Compound & Case & Theory & Remark & Result \\
\hline
unpassivated (111)-oriented CoSi2 with a terminal Si-Co-Si trilayer & RuO4 adsorbed, 1.10 nm² cell & transition-state theory on r2SCAN+rVV10 & not checked against measurements & Arrhenius activation energy of molecular desorption (250 °C) 5.88 eV; log10 of the prefactor of molecular desorption in s⁻¹ (250 °C) 17.8; log10 of the rate constant of molecular desorption in s⁻¹ (150 °C) -52.3; log10 of the rate constant of molecular desorption in s⁻¹ (250 °C) -38.9; log10 of the rate constant of molecular desorption in s⁻¹ (350 °C) -29.8; log10 of the rate constant of molecular desorption in s⁻¹ (450 °C) -23.3 \\
α-cristobalite SiO2(101) with 4.9 Cl per nm² & RuO4 adsorbed, 1.63 nm² cell & ωB97M-V//r2SCAN+rVV10 & not checked against measurements & molecular adsorption energy (negative if bound) -0.39 eV \\
bare Ru(0001) surface & reaction Ru(acac)2(CO)2 → Ru(acac)2(CO)* + CO* (Ru(acac)2(CO)2 = bis(acetylacetonato)dicarbonylruthenium) at a full inhibitor layer of acetylacetone (enol) (bound by Hacac → C5H7O2* + ½ H2; 2.5 per nm²), 1.57 nm² cell, gas at 10 Pa & transition-state theory on rev-vdW-DF2//r2SCAN+rVV10 & not checked against measurements; a higher saddle may lie on the way; from a constrained structure, not a true saddle; other bonds change too; the product can fall back, so it assumes a further step that takes 1 s; with estimated vibrations & log10 of the net rate per site in s⁻¹, ignoring competing reactions (150 °C) -22.2; log10 of the net rate per site in s⁻¹, ignoring competing reactions (250 °C) -21.0; log10 of the net rate per site in s⁻¹, ignoring competing reactions (350 °C) -20.1 \\
bare Cu(111) surface & reaction RuCpEt(CO)2 → Ru(C5H5)Et(CO)* + CO* (RuCpEt(CO)2 = dicarbonyl(cyclopentadienyl)(ethyl)ruthenium) at a full inhibitor layer of aniline (bound by aniline → C6H6N* + ½ H2; 5.4 per nm²), 1.48 nm² cell, gas at 10 Pa & transition-state theory on r2SCAN+rVV10 & not checked against measurements; a structure isn't fully relaxed; a surface atom is drawn up, over an unknown barrier; from a constrained structure, not a true saddle; its electronic state is in doubt; with estimated vibrations & Arrhenius activation energy of the reaction from the adsorbed state (250 °C) 3.03 eV; log10 of the prefactor of the reaction from the adsorbed state in s⁻¹ (250 °C) 12.2; log10 of the rate constant of the reaction from the adsorbed state in s⁻¹ (250 °C) -16.9; log10 of the reaction probability per collision (250 °C) -31.3 \\
Si(100)-(2×1):Cl with one Cl per dimer atom & reaction Cl* + Si3H8 → H* + SiH(SiH3)2Cl, 1.18 nm² cell, gas at 10 Pa & transition-state theory on r2SCAN+rVV10 & this method missed its lab check on sticking probabilities; with estimated vibrations & log10 of the net rate per site in s⁻¹, ignoring competing reactions (150 °C) -17.2; log10 of the net rate per site in s⁻¹, ignoring competing reactions (250 °C) -14.0; log10 of the net rate per site in s⁻¹, ignoring competing reactions (350 °C) -11.9; log10 of the net rate per site in s⁻¹, ignoring competing reactions (450 °C) -10.3 \\
Co native oxide surface model: wurtzite CoO(0001), 5.7 OH/nm², all bridging & reaction Ru(acac)2(CO)2 → RuC12H14O6* (in which the surface's O-H bond parts; Ru(acac)2(CO)2 = bis(acetylacetonato)dicarbonylruthenium), 1.40 nm² cell, gas at 10 Pa & transition-state theory on r2SCAN+rVV10 & this method missed its lab check on sticking probabilities; a lower, reacted state exists; the product can fall back, so it assumes a further step that takes 1 s & log10 of the net rate per site in s⁻¹, ignoring competing reactions (150 °C) -2.5; log10 of the net rate per site in s⁻¹, ignoring competing reactions (250 °C) -3.3; log10 of the net rate per site in s⁻¹, ignoring competing reactions (350 °C) -5.3; log10 of the net rate per site in s⁻¹, ignoring competing reactions (450 °C) -6.9 \\
amorphous Ta2O5 with 4.7 OH per 100 Å² of surface & reaction Ru(tmm)(CO)3 → Ru(tmm)(CO)2* + CO (Ru(tmm)(CO)3 = tricarbonyl(trimethylenemethane)ruthenium) at a full inhibitor layer of butylphosphonic acid (bound by BuPO3H2 + OH* → PC4H10O3* + H2O; 4.7 per nm²), less one molecule per cell,, 1.27 nm² cell & optB88-vdW//r2SCAN+rVV10 & not checked against measurements; a surface atom is drawn up, over an unknown barrier; one patch of a glass that a learned potential made; the reference layer relaxed to a lower form; the slab has a lower form & reaction energy (from the separated reactants to the separated products) 2.22 eV \\
amorphous HfO2 with 6.7 OH per 100 Å² of surface & reaction MoO2Cl2 → MoO2Cl* + Cl* at a full inhibitor layer of 3-hexyne (bound by hexyne + H* → C6H11*; 2.5 per nm²), less one molecule per cell,, 1.19 nm² cell, gas at 10 Pa & transition-state theory on r2SCAN+rVV10 & not checked against measurements; from a constrained structure, not a true saddle; in the adsorbed product the ligand only bridges to the surface; no saddle was found; one patch of a glass that a learned potential made; the product can fall back, so it assumes a further step that takes 1 s; with estimated vibrations & log10 of the net rate per site in s⁻¹, ignoring competing reactions (250 °C) 1.3; log10 of the net rate per site in s⁻¹, ignoring competing reactions (400 °C) -2.1; log10 of the net rate per site in s⁻¹, ignoring competing reactions (550 °C) -4.2 \\
amorphous WO3 with 4.1 OH per nm² (a model of tungsten's native oxide), carrying the product of O-H* + Ru(C6H6)(chd) → O-Ru(C6H6)(chd·H)* & reaction Ru(C6H6)(chd·H)* + H2 → RuH(C6H6)* + chd·H2, 1.46 nm² cell, gas at 10 Pa & transition-state theory on r2SCAN+rVV10 & not checked against measurements; a lower path may exist; one patch of a glass that a learned potential made; with estimated vibrations & log10 of the prefactor of the reaction from the adsorbed state in s⁻¹ (250 °C) 11.6; log10 of the rate constant of the reaction from the adsorbed state in s⁻¹ (250 °C) 5.7 \\
bare (100) face of TiN & inhibitor layer of acetone (bound by acetone → C3H5O* + ½ H2), 1.78 nm² cell, 0.6 molecules per nm² & r2SCAN+rVV10 & - & work function 2.95 eV \\
bare W(110) & reaction [C6H5N]H* + Ta(NtBu)(NMe2)3 → [C6H5N]Ta(NtBu)(NMe2)2* + HNMe2 (Ta(NtBu)(NMe2)3 = (tert-butylimido)tris(dimethylamido)tantalum) at a full inhibitor layer of aniline (bound by aniline → C6H6N* + ½ H2; 2.7 per nm²), less one molecule per cell,, 1.48 nm² cell, gas at 10 Pa & transition-state theory on r2SCAN+rVV10 & not checked against measurements; from a constrained structure, not a true saddle; its electronic state is in doubt; with estimated vibrations & log10 of the net rate per site in s⁻¹, ignoring competing reactions (150 °C) -0.8; log10 of the net rate per site in s⁻¹, ignoring competing reactions (250 °C) -2.0; log10 of the net rate per site in s⁻¹, ignoring competing reactions (350 °C) -2.7 \\
a-Si3N4 slab terminated by NH2 (4.3 nm⁻²) and NH (4.3 nm⁻²) & bis(ethylcyclopentadienyl)ruthenium adsorbed on a full inhibitor layer of (3-aminopropyl)triethoxysilane (bound by APTES → SiC9H22NO3* + H*; 1.7 per nm²), 1.16 nm² cell & r2SCAN+rVV10 & not checked against measurements; one patch of a glass that a learned potential made; the reference layer relaxed to a lower form; the slab has a lower form & molecular adsorption energy (negative if bound) -0.91 eV \\